With MACE-MPA-0 (machine-learned potential), we obtain for Ca incorporated on the Li sublattice in ferroelectric LiNbO₃ (R3c, no. 161) (1 of 8 replaced) a substitution energy of -2.40 eV. Calculations on Pd incorporated on the Ni sublattice in Al3 Co1 Ni1 Pt1 (P4/mmm, no. 123) (1 of 8 replaced) with PBEsol yield a substitution energy of -0.26 eV. With rVV10, we obtain for neutral H at an interstitial site in As2 Bi1 La4 Sb1 (P2/m, no. 10) (32 atoms per supercell) (remark: doubtful: the average over energy may be far from the value at the Fermi level itself, and can even change the other way) a density of states within about 0.4 eV of the Fermi level of 0.376 states/eV per atom. With r2SCAN-L, we obtain for MnFeCoSi (F-43m) (remark: doubtful: it includes the strain energy of another functional's geometry) an energy of mixing from Mn2CoSi and Fe2CoSi in the F-43m structure of -24.95 meV/atom. With HSE06, we obtain for Nb1 Ta10 (C2/m, no. 12) a density of states within about 0.4 eV of the Fermi level of 1.093 states/eV per atom. Calculations on a (100)-oriented Ga1 Ni1 O3 surface (R3̄, no. 148) (8.2 Å thick) with HSE03 yield a largest spin moment on one atom of 0.983 μB. With r²SCAN, we obtain for the (10-10) surface of HfRhGe (P-62m) (11.3 Å film) a density of states within about 0.2 eV of the Fermi level of 0.638 states/eV per atom. With LDA, we obtain for a (110)-oriented Mg1 Sn1 Sr2 surface (Fm3̄m, no. 225) (17.0 Å thick) a work function of 3.08 eV. Calculations on a (010)-oriented Ca2 Cu1 Ni1 Sn4 surface (Amm2, no. 38) (4.4 Å thick) with HSE06 yield a computed band gap of 0.00 eV. Calculations on a (112̄0)-oriented As1 B3 P2 surface (P3m1, no. 156) (6.5 Å thick) with HSE06 (remark: doubtful: it includes the strain energy of another functional's geometry) yield a surface energy of 1.89 J/m². With HSE06, we obtain for a (001)-oriented Cu4 Ni4 Rh1 surface (I4/mmm, no. 139) (5.3 Å thick) (remark: doubtful: it includes the strain energy of another functional's geometry) a surface energy of 1.08 J/m². With HSE12s, we obtain for a (001)-oriented Pt8 Sn1 surface (I4/mmm, no. 139) (5.9 Å thick) a computed band gap of 0.00 eV. With PBEsol, we obtain for Cd incorporated on the Au sublattice (site 1 of 3) in Au5 Ba4 Sr1 (P4/mmm, no. 123) (doped with 20% cadmium) a density of states within about 0.4 eV of the Fermi level of 0.730 states/eV per atom. With r²SCAN, we obtain for W incorporated on the Bi sublattice in Bi1 S1 Sc2 (R3̄m, no. 166) (1 of 7 replaced) (remark: doubtful) a mean distance from the doped site to its 6 nearest neighbours of 2.901 Å. Calculations on a (100)-oriented Ag1 Cl5 K4 surface (I4, no. 79) (9.5 Å thick) with PBEsol yield an ionization potential of 4.98 eV. Calculations on a sheet of Cl2 P1 Rh1 (P3m1, no. 156) (2-layer slab) with r2SCAN+rVV10 yield a cleavage energy of 0.32 J/m². With PET-OMat-S (machine-learned potential), we obtain for HfTi5Nb2N8 (I4/mmm) an elastic constant C44 of 116.1 GPa and a Poisson's ratio (Hill average) of 0.274. Calculations on a (100) film of Hf2 Si2 Ta1 (about 14 Å thick, orientation given in the ordered crystal's axes, with niobium in place of the outermost hafnium) with PBEsol yield a density of states within about 0.2 eV of the Fermi level of 0.736 states/eV per atom. Calculations on a neutral Mg antisite on the Cu site (site 1 of 3) in Cu3 Mg4 Rh1 (P4/mmm, no. 123) (32 atoms per supercell, pure elements as reference) with PET-MAD-S 1.6 (machine-learned potential) yield a formation energy of 0.48 eV. Calculations on Pt substituting for Ag (10-fold site) in SrAgO2 (C2/m) (1 in 6) with HSE06 (remark: doubtful: it includes the strain energy of another functional's geometry) yield a substitution energy of -1.18 eV. Calculations on a neutral Ba antisite on the Sr site in Al1 Ba1 Pd1 Sr1 (R3m, no. 160) (28 atoms per supercell) with EV93 yield a density of states within about 0.4 eV of the Fermi level of 0.919 states/eV per atom. With MACE-MPA-0 (machine-learned potential), we obtain for a (110)-oriented In1 La1 Mg1 Zn1 surface (F4̄3m, no. 216) (12.8 Å thick) a surface energy of 0.66 J/m². With vdW-DF3-opt1, we obtain for Nb incorporated on the Ti sublattice (site 2 of 2) in N2 P1 Sn1 Ti4 (P6̄m2, no. 187) (1 of 16 replaced) a substitution energy of 1.05 eV. Calculations on a (100)-oriented Fe4 Ni1 Pt4 surface (I4/mmm, no. 139) (16.1 Å thick) with BEEF-vdW (remark: doubtful: it includes the strain energy of another functional's geometry) yield a surface energy of 2.00 J/m².